YAuSTe (#166) was studied in r2SCAN+D3(BJ) (remark: without LO-TO splitting), where its highest phonon wavenumber at q = 0 (without LO–TO splitting) equals 283 cm-1.
Within PBEsol, LuBiV2O8 (#119) is found to have a B0 of 133 GPa.
Within BLYP, VTaCB (#187) is found to have a density of states within about 0.2 eV of the Fermi energy of 0.368 states/eV per atom and a Fermi velocity averaged over the Fermi surface of 4.015 10⁵ m/s.
Within r²SCAN, HfVInC (#164) is found to have a phonon-limited in-plane resistivity ρab at 300 K of 33.62 μΩ cm, a c-axis electron-phonon resistivity at 300 K of 334.8 μΩ cm, an electron-phonon coupling parameter of 1.074 and an electron mean free path (EMFP) at 300 K of 5.584 nm.
AuCoP (P4/nmm) was studied in PBEsol (remark: without LO-TO splitting), where its highest phonon wavenumber at q = 0 (without LO–TO splitting) equals 378 cm-1.
Cs2KRbPt2C4 (#8) (-3% biaxial strain in the (010) plane, other dimensions held) was studied in r²SCAN (remark: without LO-TO splitting), where its highest phonon wavenumber at q = 0 (without LO–TO splitting) equals 1951 cm-1.
InAlPSb (#26) was studied in MS1, where its ΔEf equals -0.27 eV/atom.
AgCu2AsTe4 (#31) was studied in MACE-MPA-0 (machine-learned potential), where its G_VRH equals 10.52 GPa, its E_Hill equals 29.03 GPa, its isotropic Poisson ratio (VRH) equals 0.380, its longitudinal sound speed in the polycrystalline material equals 3.038 km/s, its vt (polycrystal) equals 1.337 km/s and its θD from the mean sound velocity equals 146.4 K.
Within BEEF-vdW, SrAl (R-3m) is found to have a cell volume per atom of 36.9 Å³ per atom.
Ti2V3S4Se6 (P3m1) (on the lattice of Ti2Sn3S4Se6) was studied in rVV10, where its density of states within about 0.4 eV of the Fermi energy equals 0.811 states/eV per atom, its spin polarisation in the vicinity of the Fermi level equals 59.97 % and its maximum local spin moment equals 1.356 μB.
TaPd (#129) (-1.5% biaxial strain in the (001) plane) was studied in EAM (force field) (remark: doubtful: it relaxed to a cell whose proportions differ from the given one's by over 8%), where its softest optical mode frequency at q = 0 (negative if unstable) equals 113.5 cm-1.
Within r2SCAN+D3(BJ), Cu2TiCl6 (#146) is found to have a cell volume per atom of 21.6 Å³ per atom.
Within MACE-MPA-0 (machine-learned potential), CaVSb2 (#160) (remark: doubtful: it relaxed to a cell whose proportions differ from the given one's by over 8%; without LO-TO splitting) is found to have a highest phonon wavenumber at q = 0 (without LO–TO splitting) of 171 cm-1.
Within rigid-ion Morse (force field), CaMnSi2O6 (#148) (-3% uniaxial strain along [11-20], other dimensions held) (remark: without LO-TO splitting) is found to have a highest phonon wavenumber at q = 0 (without LO–TO splitting) of 938 cm-1.
CsSrIrH6 (F-43m) was studied in PBEsol, where its static relative permittivity equals 13.2.
Na4BaAs2 (#166) was studied in PET-MAD-S 1.6 (machine-learned potential), where its softest optical mode frequency at q = 0 (negative if unstable) equals 64.35 cm-1.